Calculated properties

We ran RPBE on the (11-20) surface of Al2NP in R3m (6.9 Å film) and found that its ionization potential (IP) is 5.2 eV.
We ran DFT-PBE on the (0001) surface of hexagonal diamond Si in P63/mmc (12.7 Å film, hydrogen-capped) and found that its ionization potential (IP) is 4.6 eV.